At the rev-vdW-DF2//r2SCAN+rVV10 level, the reaction AlEt3 → AlEt2* + Et* (AlEt3 = triethylaluminium) at a full inhibitor layer of aniline (bound by aniline → C6H6N* + ½ H2; 1.9 per nm²) on Ru (0001), bare (1.57 nm² supercell) (remark: not checked against measurements; from a constrained structure, not a true saddle) shows an apparent activation energy relative to the separated reactants of -0.92 eV and an ETS − EIS, with the adsorbed state as initial state (IS) of 0.66 eV.
According to r2SCAN+rVV10, the reaction Ta(NMe2)5 → C10H29N5Ta* + H* (by C-H scission; Ta(NMe2)5 = pentakis(dimethylamido)tantalum) at a full inhibitor layer of acetic acid (bound by AcOH → C2H3O2* + ½ H2; 6.7 per nm²), less one molecule per cell, on bare Cu(111) (1.48 nm² cell) (remark: not checked against measurements; the inhibitors move aside, over an unknown barrier) has an apparent activation energy relative to the separated reactants of 0.95 eV, an ETS − EIS, with the adsorbed state as initial state (IS) of 1.81 eV, a transition-state energy difference between the inhibited and uninhibited surfaces (inhibited − uninhibited, each at its best site) of 1.60 eV and an energy of the adsorbed products relative to the separated reactants of -0.46 eV.
According to PBE0-D3(BJ) on r2SCAN+rVV10 geometries, the reaction P-O + NH3 → P-NH2 + H-O of one molecule with one P-O bond in phosphorus-doped oxide (PSG) with 1 P per 8 Si (Si32P4O74 cell) (min. found across such bonds) (remark: barely checked against measurements; the glass is a bond-switching model; probably about 0.2 eV too low, to judge by coupled cluster on molecules; a higher saddle may lie on the way) has a transition-state energy relative to the gas-phase molecule and pristine glass of 1.11 eV.
According to optB88-vdW//r2SCAN+rVV10, the reaction O-H* + Ru(tmm)(CO)3 → O-Ru(CO)3(tmm·H)* (Ru(tmm)(CO)3 = tricarbonyl(trimethylenemethane)ruthenium) at a full inhibitor layer of (tert-butyl)(dimethylamino)dimethylsilane (bound by SiMe2(tBu)(NMe2) + H* → SiC6H15* + C2H7N; 2.1 per nm²), less one molecule per cell, on amorphous SiO2 with 4.1 OH per nm² (1.45 nm² cell) (remark: not checked against measurements; from a constrained structure, not a true saddle; one patch of a glass that a learned potential made; the slab has a lower form) has an apparent activation energy relative to the separated reactants of 0.31 eV, an ETS − EIS, with the adsorbed state as initial state (IS) of 1.20 eV and a transition-state energy difference between the inhibited and uninhibited surfaces (inhibited − uninhibited, each at its best site) of 0.41 eV.
At the r2SCAN+rVV10 level, the reaction Ru(tmm)(CO)3 → Ru(tmm)(CO)2* + CO (Ru(tmm)(CO)3 = tricarbonyl(trimethylenemethane)ruthenium) at a full inhibitor layer of aniline (bound by aniline + OH* → C6H6N* + H2O; 4.5 per nm²) on amorphous Al2O3 with 7.2 OH per nm² (1.11 nm² cell) (remark: not checked against measurements; a surface atom is drawn up, over an unknown barrier; from a constrained structure, not a true saddle; one patch of a glass that a learned potential made; the slab has a lower form) shows an apparent activation energy relative to the separated reactants of 6.09 eV, an ETS − EIS, with the adsorbed state as initial state (IS) of 6.57 eV and a transition-state energy difference between the inhibited and uninhibited surfaces (inhibited − uninhibited, each at its best site) of 5.31 eV.
According to optB88-vdW//r2SCAN+rVV10, the reaction SiH2(NEt2)2 → SiH(NEt2)2* + H* (SiH2(NEt2)2 = bis(diethylamino)silane) on W (110), bare (1.13 nm² supercell) (remark: r2SCAN+rVV10 missed its lab check on barriers) has an apparent activation energy relative to the separated reactants of -3.29 eV.
According to PBE0-D3(BJ) on r2SCAN+rVV10 geometries, the reaction Si-CH3 + HF → Si-F + CH4 of one molecule with one Si-CH3 bond in hydrogenated amorphous silicon carbonitride (SiCN:H) with 39% H (modelled as Si36N22C28H54) (at one 1.87 Å bond picked for a low transition state, with the attacked Si bonded to 2 N and 2 C, and the leaving C to 3 H and 1 Si at angles of 110°, 111° and 113° to the bond) (remark: barely checked against measurements; the glass is a bond-switching model; other bonds change too; probably about 0.2 eV too low, to judge by coupled cluster on molecules) has a transition-state energy relative to the gas-phase molecule and pristine glass of 1.18 eV and a transition-state energy above the molecule's lowest state beside the bond of 1.85 eV.
At the rev-vdW-DF2//r2SCAN+rVV10 level, the reaction O-H* + HfCl4 → O-HfCl3* + HCl at a full inhibitor layer of butanethiol (bound by BuSH + OH* → C4H9S* + H2O; 5.6 per nm²), less one molecule per cell, on Cu2O(100) with 5.6 bridging OH per nm² (a model of copper's native oxide) (1.43 nm² cell) (remark: not checked against measurements) shows an apparent activation energy relative to the separated reactants of 0.87 eV, an ETS − EIS, with the adsorbed state as initial state (IS) of 1.23 eV, a transition-state energy difference between the inhibited and uninhibited surfaces (inhibited − uninhibited, each at its best site) of 1.38 eV, an energy of the adsorbed products relative to the separated reactants of 0.73 eV and a reaction energy from the separated reactants to the separated products of 0.63 eV.
According to r2SCAN on r2SCAN+rVV10 geometries, the reaction La-O + H2O → La-OH + H-O of one molecule with one La-O bond in amorphous La2Si2O7 (at one 2.75 Å bond picked for a low transition state, with the attacked La bonded to 8 O, and the leaving O to 1 Si and 2 La at angles of 92° and 98° to the bond) (remark: barely checked against measurements; a learned potential made the glass; other bonds change too; probably about 0.2 eV too low, to judge by coupled cluster on molecules; the search is unsure in glasses with a metal; the attacked bond doesn't fully break; the product is barely a minimum) has a transition-state energy relative to the gas-phase molecule and pristine glass of -0.52 eV and a transition-state energy above the molecule's lowest state beside the bond of 0.14 eV.
According to r2SCAN+rVV10, the reaction MoOCl4 → MoCl4* + O* on Co (0001), bare (0.84 nm² supercell) (remark: this method missed its lab check on barriers; other bonds change too; the path was followed in a higher electronic state) has an apparent activation energy relative to the separated reactants of -3.49 eV.
At the HSE06-D3(BJ)//r2SCAN+rVV10 level, the reaction O-H* + MoOF4 → O-MoOF3* + HF on amorphous HfO2 film surface with an areal OH density of 6.7/nm² (1.19 nm² supercell) (remark: r2SCAN+rVV10 missed its lab check on barriers; one patch of a glass that a learned potential made; the products lie above the transition state; the saddle covers only part of the step) shows an apparent activation energy relative to the separated reactants of -1.50 eV.
According to HSE06-D3(BJ)//r2SCAN+rVV10, the reaction O-[C3H9Si]* + MoCl5 → O-MoCl4* + [C3H9Si]Cl at a full inhibitor layer of (dimethylamino)trimethylsilane (bound by SiMe3(NMe2) + H* → SiC3H9* + C2H7N; 2.7 per nm²) on amorphous WO3 with 4.1 OH/nm² (model of the native oxide on W) (1.46 nm² supercell) (remark: not checked against measurements; a surface atom is drawn up, over an unknown barrier; an unconfirmed saddle; one patch of a glass that a learned potential made) has an apparent activation energy relative to the separated reactants of 1.53 eV and an ETS − EIS, with the adsorbed state as initial state (IS) of 2.17 eV.
According to rev-vdW-DF2//r2SCAN+rVV10, the reaction Si2Cl6 → Si(SiCl3)Cl2* + Cl* on bare TiN(100) slab (1.16 nm² supercell) (remark: r2SCAN+rVV10 missed its lab check on barriers; a lower path may exist; an unconfirmed saddle) has an apparent activation energy relative to the separated reactants of -2.60 eV.
At the r2SCAN on r2SCAN+rVV10 geometries level, the reaction Si-O + NH3 → Si-NH2 + H-O of one molecule with one Si-O bond in SiO2 (amorphous, Si:OH = 6:1, model formula Si36O75H6) (mean of representative bonds, n = 3) (remark: barely checked against measurements; the glass is a bond-switching model; probably about 0.2 eV too low, to judge by coupled cluster on molecules) shows a transition-state energy relative to the gas-phase molecule and pristine glass of 1.86 eV and a transition-state energy above the molecule's lowest state beside the bond of 1.94 eV.
At the r2SCAN+rVV10 level, the reaction Al-N + H2O → Al-OH + H-N of one molecule with one Al-N bond in non-crystalline Al3O3N (for a single site chosen for its low-energy transition state, bond length 1.87 Å, the Al under attack bound to 3 O and 1 N and the departing N to 4 Al, Al–N–Al angles to the bond 87°, 116° and 129°) (remark: barely checked against measurements; a learned potential made the glass; other bonds change too; probably about 0.2 eV too low, to judge by coupled cluster on molecules; the search is unsure in glasses with a metal; the attacked bond doesn't fully break) shows a transition-state energy relative to the gas-phase molecule and pristine glass of 0.29 eV.
At the rev-vdW-DF2//r2SCAN+rVV10 level, the reaction [C2H4S2]H* + MoCl5 → [C2H4S2]MoCl4* + HCl at a full inhibitor layer of 1,2-ethanedithiol (bound by ethanedithiol + NH2* → C2H5S2* + NH3; 3.4 per nm²), less one molecule per cell, on a-Si3N4 with 4.3 NH2/nm² and 4.3 NH/nm² (1.16 nm² supercell) (remark: not checked against measurements; its edge-sharing tetrahedra may be unusually reactive; one patch of a glass that a learned potential made; the reference layer relaxed to a lower form; the slab has a lower form) shows an apparent activation energy relative to the separated reactants of -0.53 eV, an ETS − EIS, with the adsorbed state as initial state (IS) of 0.67 eV, an energy of the adsorbed products relative to the separated reactants of -0.99 eV and a reaction energy from the separated reactants to the separated products of -0.77 eV.
At the optB88-vdW//r2SCAN+rVV10 level, the reaction SiH3(NiPr2) → SiH2(NiPr2)* + H* (SiH3(NiPr2) = (diisopropylamino)silane) at a full inhibitor layer of aniline (bound by aniline → C6H6N* + ½ H2; 2.6 per nm²), less one molecule per cell, on Mo (110), bare (1.54 nm² supercell) (remark: not checked against measurements; from a constrained structure, not a true saddle; the true top may be higher) shows an apparent activation energy relative to the separated reactants of -2.92 eV and an ETS − EIS, with the adsorbed state as initial state (IS) of 0.16 eV.
At the r2SCAN on r2SCAN+rVV10 geometries level, the reaction In-O + H2O → In-OH + H-O of one molecule with one In-O bond in non-crystalline InGaZnO4 (at one 2.27 Å bond picked as typical, with the attacked In bonded to 6 O, and the leaving O to 2 Ga, 1 Zn and 1 In at angles of 95°, 96° and 96° to the bond) (remark: barely checked against measurements; a learned potential made the glass; other bonds change too; probably about 0.2 eV too low, to judge by coupled cluster on molecules; the search is unsure in glasses with a metal; the attacked bond doesn't fully break; a higher saddle may lie on the way) shows a transition-state energy relative to the gas-phase molecule and pristine glass of 1.47 eV.
At the r2SCAN on r2SCAN+rVV10 geometries level, the reaction Si-C + H2O → Si-OH + H-C of one molecule with one Si-C bond in organosilicate glass (SiCOH) with CH2 as a quarter of its bridges (modelled as Si32C16O48H32) (at one 1.87 Å bond picked for a low product, with the attacked Si bonded to 2 O and 2 C, and the leaving C to 2 H and 2 Si at angles of 107°, 111° and 116° to the bond) (remark: barely checked against measurements; the glass is a bond-switching model; probably about 0.2 eV too low, to judge by coupled cluster on molecules) shows a transition-state energy relative to the gas-phase molecule and pristine glass of 1.88 eV and a transition-state energy above the molecule's lowest state beside the bond of 2.24 eV.
According to ωB97M-V//r2SCAN+rVV10, the reaction MoOF4 → MoOF3* + F* on amorphous Ta2O5 film surface with an areal OH density of 4.7/nm² (1.27 nm² supercell) (remark: r2SCAN+rVV10 missed its lab check on barriers; one patch of a glass that a learned potential made; the slab has a lower form) has an apparent activation energy relative to the separated reactants of -1.26 eV.
According to optB88-vdW//r2SCAN+rVV10, the reaction GeCl4 → GeCl3* + Cl* on bare Si(100), with buckled dimers (p(2×2)) (1.18 nm² cell) (remark: r2SCAN+rVV10 missed its lab check on barriers; a lower path may exist) has an apparent activation energy relative to the separated reactants of -0.48 eV.
At the rev-vdW-DF2 on r2SCAN+rVV10 geometries level, the reaction Ti-O + H2O → Ti-OH + H-O of one molecule with one Ti-O bond in non-crystalline TiO2 (attack on the Ti of an TiO5 unit at one 1.88 Å bond chosen for a low saddle point, leaving O shared by 3 Ti at 101° and 127° to that bond) (remark: barely checked against measurements; a learned potential made the glass; other bonds change too; probably about 0.2 eV too low, to judge by coupled cluster on molecules; the search is unsure in glasses with a metal; the attacked bond doesn't fully break) shows a transition-state energy relative to the gas-phase molecule and pristine glass of -0.11 eV and a transition-state energy above the molecule's lowest state beside the bond of 0.69 eV.